Simulation summary

According to DFT-r2SCAN, praseodymium ruthenium oxide (Pr3RuO7) in Amm2, #38 has a shortest Ru–O bond length of 1.92 Å and a shortest Pr–O bond length of 2.30 Å.